tantalum sulfide TaS$_{2}$, 2D sheet, bilayer, parallel stacking, S above subsurface S; r2SCAN+rVV10; density of states within about 0.2 eV of the Fermi level 0.508 states/eV per atom